First-principles data

BaZnAlSi2 (I-4m2, #119) / r2SCAN / lattice constant a 4.524 Å / lattice constant c 10.23 Å / density 4.534 g/cm³ / mean distance to the nearest neighbour 2.739 Å / shortest distance between two atoms 2.537 Å
SrGe2P2 (R-3m, #166), P-site C, 1 in 14 / r²SCAN+rVV10 / lattice constant a 3.825 Å / lattice constant c 25.17 Å / mean distance from the doped site to its 3 nearest neighbours 2.147 Å / change in volume per atom -2.645 %